Calculated properties

1. Pb(111) on B-ended AlB2(0001) (aluminium diboride structure): r²SCAN+rVV10 interfacial work of separation 1.44 J/m2, adhesion work (no more than twice the surface energy of the metal) 0.93 J/m2, Young–Dupré contact angle 0 degrees, interlayer distance at the interface 2.54 Å
2. film of MgO (100) on SrTiO<sub>3</sub> (100): r²SCAN+rVV10 with HSE06 band edges hole barrier from the film into the substrate -0.34 eV, electron barrier from the substrate into the film 3.02 eV; vs experiment: the interface of MgO with SrTiO3: valence band offset 0 eV (in size)